Simulation summary

With DFT-r2SCAN, we obtain for Sr5Ca3Si4 (Pm) a hole mass in the heaviest direction of 7.01 mₑ, a holes' distance to the next band at their edge of 0.02 eV, an electrons' least distance to the next band, among the states near their edge of 0.69 eV, a holes' least distance to the next band, among the states near their edge of 0.02 eV and a mean mass of the heavier carrier of 0.93 mₑ.

With r²SCAN+rVV10, we obtain for SiPCl (Pmn21) an energy of formation of -0.71 eV/atom.

Calculations on La3H8 (Immm) with r²SCAN+rVV10 yield a density of 5.41 g/cm³, an energy above competing phases of -2 meV/atom, a cohesive energy of 3.58 eV/atom and a states at Fermi level of 0.13 per eV per atom.

Calculations on LuSF (Pnma) (temperature: 300) with Boltzmann equation in PET-MAD, on a structure that the potential relaxed and DFT didn't yield a mean lattice thermal conductivity at 300 K by the Boltzmann equation in a learned potential of 3.69 W/(m K), a lattice thermal conductivity in its best direction at 300 K by the Boltzmann equation in a learned potential of 4.86 W/(m K), a lattice thermal conductivity in its worst direction at 300 K by the Boltzmann equation in a learned potential of 2.44 W/(m K), a ratio of the best direction's lattice thermal conductivity to the worst's at 300 K by the Boltzmann equation in a learned potential of 1.99, a mean lattice thermal conductivity with one isotope of each element at 300 K by the Boltzmann equation in a learned potential of 3.69 W/(m K) and a mean width of the phonons, as a share of their frequency, at 300 K by the Boltzmann equation in a learned potential of 2.6 %.

With DFT-HSE06, we obtain for lithium metaarsenate (R3c) a calculated band gap of 3.53 eV.

Calculations on pyrochlore indium germanate with DFT-r2SCAN yield an electronic permittivity by r2SCAN of 4.30.

Calculations on CsBiMgSe3 (Cmcm) with r²SCAN+rVV10 yield a net moment of 0.00 μB/atom.

Calculations on Sr2RhGe (P4/nmm) with DFT-r2SCAN yield a net moment of 0.00 μB/atom.